[DFT-r2SCAN] Y2Fe3Ir [P63/mmc]: net moment = 1.14 μB per atom
[r2SCAN+rVV10] trigonal GeS3 [P-3m1]: net moment = 0.00 μB per atom
[DFT-r2SCAN] CsCl-type RbF: net moment = 0.00 μB per atom
[DFT-r2SCAN] monoclinic AgPdNbO4 [Cc]: net moment = 0.00 μB per atom
[r2SCAN+rVV10] tetragonal MgBeSe2 [P4/nmm]: net moment = 0.00 μB per atom
[r2SCAN+U] orthorhombic Lu2NiO4 [Pbca]: net moment = 0.00 μB per atom
[r2SCAN+U] rhombohedral CuCo2O3 [R3m]: net moment = 0.00 μB per atom
[DFT-r2SCAN] orthorhombic KGaH4 [Pnma]: net moment = 0.00 μB per atom
[DFT-r2SCAN] trigonal Nb2V4O9 [P31]: net moment = 0.00 μB per atom
[r2SCAN+U] CuCoInO4 [P-1]: net moment = 0.00 μB per atom
[DFT-r2SCAN] orthorhombic Ti2VN3 [Immm]: net moment = 0.00 μB per atom
[DFT-r2SCAN] monoclinic YMo5 [C2/m] (remark: the magnetic order is undecided): net moment = 0.01 μB per atom
[r2SCANh] Na3CrF5 [Cm]: net moment = 0.00 μB per atom
[DFT-r2SCAN] triclinic ZrMo2O5 [P-1]: net moment = 0.00 μB per atom
[DFT-r2SCAN] Mn5BeB2 [I4/mcm]: net moment = 1.15 μB per atom
[DFT-r2SCAN] monoclinic CrAu7Bi [P2/m]: net moment = 0.00 μB per atom
[r2SCAN+rVV10] triclinic PdTe4 [P1]: net moment = 0.00 μB per atom
[r2SCAN+rVV10] monoclinic InGa2AlO6 [P21/c]: net moment = 0.00 μB per atom
[DFT-r2SCAN] triclinic CaLaMgTaO6 [P-1]: net moment = 0.00 μB per atom
[DFT-r2SCAN] Y2PtGe [Pmn21]: net moment = 0.00 μB per atom
[r2SCAN+rVV10] tetragonal Ca2PbTe3 [P4/nmm]: net moment = 0.00 μB per atom
[DFT-r2SCAN] tetragonal CuMnFeO4 [P4122]: net moment = 0.00 μB per atom
[DFT-HSE06] monoclinic Li2FeP4O12 [Pc] (remark: the magnetic order is undecided): net moment = 0.00 μB per atom
[DFT-r2SCAN] orthorhombic ZnTe [Pnma]: net moment = 0.00 μB per atom
[DFT-r2SCAN] monoclinic ZnAlN [Cc]: net moment = 0.00 μB per atom
[r2SCAN+rVV10] hexagonal In2WN2 [P63/mmc]: net moment = 0.00 μB per atom
[r2SCAN+rVV10] tetragonal Zn2OSe [I-42d]: net moment = 0.00 μB per atom
[DFT-r2SCAN] MnNb6O4 [P4/mmm]: net moment = 0.00 μB per atom
[DFT-r2SCAN] Li2AuF6 [P42/mnm]: net moment = 0.00 μB per atom
[r2SCAN+U+rVV10] monoclinic AuCrF7 [P21] (remark: the magnetic order is undecided): net moment = 0.22 μB per atom
[r2SCAN+rVV10] AlSbO3S [P21/c]: net moment = 0.00 μB per atom
[r2SCAN+U] triclinic BaFeTaO5 [P-1]: net moment = 0.00 μB per atom